Calculated properties

[LDA (VWN)] Pb2TeBrCl in C2/m, monoclinic (remark: doubtful: it includes the strain energy of another functional's geometry): mixing energy relative to Pb2TeBr2 and Pb2TeCl2 in the R-3m structure = 1.483 meV per atom